Calculations on RuNiPd in Fmm2, orthorhombic with GGA-PBE yield a calculated density of 10.73 g/cm3, an average nearest-neighbor distance of 2.531 Å, a lattice constant a of 2.725 Å, a lattice parameter b of 4.509 Å, a c lattice constant of 13.41 Å and a ⟨d⟩ from the Pd site to its 14 NNs of 2.830 Å.